D022 VNi3 (I4/mmm), -0.8% uniaxial strain along [001] | DFT-HSE06 (remark: without LO-TO splitting) | highest zone-center phonon frequency: 285 cm⁻¹
tetragonal Mo3Sn (No. 123), on the lattice of Ta3Sn | LDA (VWN) | density of states within about 0.2 eV of the Fermi level: 1.200 states/eV per atom | mean Fermi velocity: 3.214 10⁵ m/s
K2Na2MgZn3P4 (Fmm2), +2% uniaxial strain along [100] | DFT-r2SCAN | volume: 21.8 Å³ per atom
orthorhombic ZrSi2C3 (No. 44), -3.6% biaxial strain in the (100) plane | DFT-HSE06 | longest distance from Zr to its first shell of neighbours: 2.159 Å | strain normal to the (100) plane: 1.873 %